| formula | space group | case | theory | result |
|---|---|---|---|---|
| BeZnTe2 | I-42d | (110) surface, 6.2 Å film | PBEsol | IP 5.4 eV |
| Hf4RhPd | Cmmm | (100) surface, 9.2 Å film | LDA | WF 3.8 eV |
| La5CS4 | I4/m | - | optB88-vdW | near-Fermi-level density of states (DOS, window half-width ≈ 0.2 eV) 0.402 states/eV per atom |
| Sr2HfPtO6 | C2/m | - | r2SCAN | unit cell dimension a 9.822 Å; unit-cell parameter b 5.659 Å; lattice parameter c 5.723 Å |